alpha-aluminum oxide (No. 167), Al vacancy (VAl), charge -1, spin 1, about C1 symmetry, nucleus: Al with 6 O at 1.83 to 1.99 Å, 1.93 Å from the atom with the most spin | PBEsol on HSE06 geometries (remark: the isotropic part lacks core polarization) | isotropic ²⁷Al hyperfine coupling a: -8.86 MHz | axial ²⁷Al hyperfine coupling b (A∥ = a + 2b): 0.46 MHz